Simulation summary

r²SCAN+rVV10 run on amorphous HfO2 bearing 6.7 OH groups per square nanometer, O atom (in C4H10O3P; bonded to P, and to Hf of the surface) of reacted BuPO3H2 (split into C4H10O3P (on Hf) and H (on O)), adsorbed at a surface density of 0.42 × 10¹⁴ per cm² (remark: one small patch, and a learned potential made the glass; other products may be lower) finished: internuclear distance of the oxygen-phosphorus bond = 1.54 Å, adsorbate–substrate bond distance d(O–Hf) = 2.06 Å, perpendicular height above the outermost heavy atom of the adsorbate-free substrate = -1.1 Å